Simulation summary

splitting of chemisorbed SiHI into adsorbed SiI and a hydrogen adatom on Si-terminated Mo3Si(110); optB88-vdW//rev-vdW-DF2 (remark: the same calculation in rev-vdW-DF2 missed its lab check; the top lies below the separated reactants or products); reaction barrier measured from the adsorbed reactant 0.29 eV
formation of Rh* and F* from RhF* on the Rh(111) surface with I preadsorbed at an areal density of 4.0 nm⁻², 1.01 nm² surface supercell; rev-vdW-DF2 (remark: this method missed its lab check on clean surfaces' barriers; the saddle has no imaginary mode on a rigid slab); reaction barrier measured from the adsorbed reactant 0.45 eV; Ea of the reverse step, with the products adsorbed apart as the reference 0.27 eV; coverage-induced shift of the transition-state energy from its clean-surface value, both relative to the gas phase -0.22 eV